{"compound": "cubic O3W", "space_group": "Pm-3m", "system": "+0.8% equibiaxial strain in (110)", "method": "PET-OMat-S (machine-learned potential)", "remark": "without LO-TO splitting", "highest zone-center phonon frequency [cm⁻¹]": 602}
{"compound": "cubic BiLiPb", "space_group": "F-43m", "method": "MACE-MPA-0 (machine-learned potential)", "remark": "without LO-TO splitting", "highest zone-center phonon frequency [cm⁻¹]": 156}